DFT results

Hf4O37SZr16 (space group No. 1) / DFT (r2SCAN) / ρ 6.60 g/cm^3 / ΔE vs. competing phases 82 meV per atom / cohesive energy of the solid 7.45 eV per atom
O5TaU (space group No. 57) / r2SCAN+U / ρ 8.41 g/cm^3 / ΔE vs. competing phases 21 meV per atom
CuGeO3 (space group I41/amd) / r2SCAN+U+rVV10 / ρ 5.45 g/cm^3 [observed: CuGeO3 (Pmma): density 5.11 g/cm³]
F2O4SnTe (space group No. 13) / r2SCAN+rVV10 / ρ 5.94 g/cm^3 / ΔE vs. competing phases 69 meV per atom / cohesive energy of the solid 4.02 eV per atom
Te3TiV2 (space group No. 182) / r2SCAN+D4 / ρ 6.39 g/cm^3 / ΔE vs. competing phases 38 meV per atom / N(EF) 0.07 per eV per atom
Ge13La4Sr3 (space group No. 63) / DFT-PBEsol / ρ 6.07 g/cm^3 / ΔE vs. competing phases 32 meV per atom / N(EF) 0.43 per eV per atom
IrZn (space group No. 187), NM calculation / DFT (r2SCAN) / ρ 15.45 g/cm^3 / cohesive energy of the solid 4.49 eV per atom / N(EF) 0.373 per eV per atom
Ag23Hg(AsO4)7(SO4) (space group C2) / DFT (r2SCAN) / ρ 6.64 g/cm^3 / ΔE vs. competing phases 29 meV per atom / cohesive energy of the solid 3.57 eV per atom
AsCu3Te4 (space group No. 121) / DFT (r2SCAN) / ρ 6.08 g/cm^3 / ΔE vs. competing phases 6 meV per atom / cohesive energy of the solid 3.02 eV per atom / N(EF) 0.29 per eV per atom
Ca2Ge3Pt4 (space group No. 64) / DFT (r2SCAN) / ρ 11.11 g/cm^3 / ΔE vs. competing phases 49 meV per atom / cohesive energy of the solid 5.11 eV per atom / N(EF) 0.44 per eV per atom
Sr5Nb2O10 (space group P1) / r2SCAN+rVV10 / ρ 5.16 g/cm^3 / ΔE vs. competing phases 12 meV per atom / cohesive energy of the solid 6.25 eV per atom
Rb2LuScO4 (space group Pmma) / r2SCAN+rVV10 / ρ 6.18 g/cm^3 / ΔE vs. competing phases 10 meV per atom / cohesive energy of the solid 5.71 eV per atom
GeHfRu2 (space group No. 225) / DFT (r2SCAN) / ρ 12.54 g/cm^3 / ΔE vs. competing phases -83 meV per atom / cohesive energy of the solid 6.40 eV per atom
Y4Th2Zr3O14Cl2F2 (space group P-3m1) / r2SCAN+rVV10 / ρ 6.22 g/cm^3 / cohesive energy of the solid 7.27 eV per atom
InK3S3 (space group No. 12) / DFT (r2SCAN) / ρ 2.52 g/cm^3 / ΔE vs. competing phases -28 meV per atom / cohesive energy of the solid 3.25 eV per atom
Bi3S6Sb (space group No. 11) / r2SCAN+rVV10 / ρ 6.15 g/cm^3 / cohesive energy of the solid 3.29 eV per atom